Q: What does r²SCAN molecular dynamics give for the recoil ejection of SO from the surface of monolayer MoS₂ with 8.6 O per nm² added (outward normal recoil of the entire SO group, E = 3.075 eV (2 S-O bonds to the substrate, S depth 3.25 Å from the topmost atom), 1.40 nm² lateral cell, 0 K, 1 trajectory, ejected fragment = kicked atoms + ligands carried along − any that split off) (remark: may be off, as the trajectory didn't conserve energy well)?
A: The fragment magnetic moment from atomic-sphere integration, t = 15.52 fs is 0.04 μ_B, the fragment magnetic moment from atomic-sphere integration, t = 33.97 fs is 0.13 μ_B, the fragment magnetic moment from atomic-sphere integration, t = 53.7 fs is 0.22 μ_B, the fragment magnetic moment from atomic-sphere integration, t = 74.37 fs is 0.13 μ_B, the fragment magnetic moment from atomic-sphere integration, t = 95.37 fs is 0.21 μ_B and the fragment magnetic moment from atomic-sphere integration, t = 119.37 fs is 0.10 μ_B.

Task: estimate the r²SCAN molecular dynamics result for the recoil ejection of SiF2 from the surface of α-quartz SiO2(0001) with 9.7 F per nm² (outward normal recoil of the entire SiF₂ group, E = 17.83 eV (2 Si-O bonds to the substrate, Si depth 1.29 Å from the topmost atom), 1.44 nm² lateral cell, 0 K, 1 trajectory, ejected fragment = kicked atoms + ligands carried along − any that split off) (remark: may be off, as the trajectory didn't conserve energy well).
Answer: fragment magnetic moment from atomic-sphere integration, t = 235.35 fs 0.00 μ_B, fragment magnetic moment from atomic-sphere integration, t = 295.35 fs 0.00 μ_B and fragment magnetic moment from atomic-sphere integration, t = 361.56 fs 0.00 μ_B

Task: estimate the r²SCAN molecular dynamics result for the recoil ejection of SiO3 from the surface of initially bare β-Si3N4(10-10), then modified (2 N replaced by 3 O: 6.0 per nm²) (kick along the outward normal to the group SiO3 as a whole with ligands that it shared with its neighbours, which has 1 Si-O and 3 O-Si bonds to the surface and whose Si lies 2.42 Å below the highest atom, 1.32 nm² cell at 0 K, one trajectory after a recoil of 29.67 eV, the departing fragment being the kicked atoms with any ligands that hung on them, less any that have broken away).
Answer: fragment magnetic moment from atomic-sphere integration, t = 78.81 fs 0.01 μ_B, fragment magnetic moment from atomic-sphere integration, t = 117.92 fs 0.35 μ_B, fragment magnetic moment from atomic-sphere integration, t = 119.51 fs 0.30 μ_B, fragment magnetic moment from atomic-sphere integration, t = 127.41 fs 0.16 μ_B and fragment magnetic moment from atomic-sphere integration, t = 164.07 fs 0.00 μ_B

Task: estimate the r²SCAN molecular dynamics result for the recoil ejection of AlF from the surface of fluorinated α-Al2O3(0001), with 15.3 bridging F per nm², then modified (O replaced by 2 F: 4.4 per nm²) (kick along the outward normal to the group AlF as a whole with ligands that it shared with its neighbours, which has 5 Al-F and 1 F-Al bonds to the surface and whose Al lies 1.17 Å below the highest atom, 1.37 nm² cell at 0 K, one trajectory after a recoil of 10.09 eV, the departing fragment being the kicked atoms with any ligands that hung on them, less any that have broken away).
Answer: fragment magnetic moment from atomic-sphere integration, t = 109.63 fs 0.00 μ_B, fragment magnetic moment from atomic-sphere integration, t = 137.94 fs 0.00 μ_B and fragment magnetic moment from atomic-sphere integration, t = 173.94 fs 0.00 μ_B

Q: What does r²SCAN molecular dynamics give for the recoil ejection of HfF from the surface of monoclinic HfO₂(1̄11) with a hydroxylated surface of 2.3 μ1-OH and 2.3 bridging OH per nm², in which 3.1 OH per nm² were replaced by F (collective outward surface-normal recoil of 22.49 eV on HfF with its co-shared ligands, 6 Hf-O and 1 F-Hf substrate bonds, Hf 2.66 Å below the highest atom, 1.31 nm² cell, 0 K, one trajectory, ejecta = kicked atoms and ligands that came along, less those that separated) (remark: may be off, as the trajectory didn't conserve energy well)?
A: The fragment magnetic moment from atomic-sphere integration, t = 100.3 fs is 0.00 μ_B, the fragment magnetic moment from atomic-sphere integration, t = 121.3 fs is 0.00 μ_B, the fragment magnetic moment from atomic-sphere integration, t = 145.3 fs is 0.00 μ_B, the fragment magnetic moment from atomic-sphere integration, t = 173.8 fs is 0.00 μ_B, the fragment magnetic moment from atomic-sphere integration, t = 200.8 fs is 0.00 μ_B and the fragment magnetic moment from atomic-sphere integration, t = 229.3 fs is 0.00 μ_B.